First-principles data

ordered Mg₀.₅Cd₀.₅PtIn in P-4m2, biaxially strained by +1% in the (001) plane
functional: DFT (r2SCAN)
lowest optical-branch frequency at the BZ center (negative for an imaginary mode): 72.99 cm^-1

monoclinic nitrogen dioxide in P2₁/c, 6 GPa
functional: PET-MAD-S 1.6+D3(BJ) (machine-learned potential)
lowest optical-branch frequency at the BZ center (negative for an imaginary mode): 84.50 cm^-1

Be2Mg2STe3 in Pmm2
functional: DFT (r2SCAN)
lowest optical-branch frequency at the BZ center (negative for an imaginary mode): 41.40 cm^-1

Li₂KAsS₄ in I-42m
functional: DFT (r2SCAN)
lowest optical-branch frequency at the BZ center (negative for an imaginary mode): 86.12 cm^-1
orientationally averaged electronic relative permittivity εr,∞: 4.062
n_avg (long-wavelength limit, mean over directions): 2.015
signed birefringence (nε − nω): -0.001